Formula, Space group, Functional, Computed smallest direct gap [eV]
trigonal ordered In0.25Al0.75N, P3m1, GW (G₀W₀@LDA), 2.629